| Compound | Case | Method | Remark | Electric quadrupole coupling constant C_Q of the O-17 nucleus [MHz] | η (EFG) |
|---|---|---|---|---|---|
| am-InGaZnO4 | O atom (bonded to 3 In and 1 Ga; 3.92 Å from the defect) at an O vacancy holding one H (charge +1; as H on metal; the missing O was bonded to 2 Ga and 1 Zn; nearest metals Ga at 1.8 Å, Zn at 2.0 Å, Ga at 2.8 Å, In at 2.9 Å and In at 3.4 Å) | r²SCAN | such values missed their lab check; a learned potential made the glass; includes a lasting rearrangement of the glass | -2.37 | 0.69 |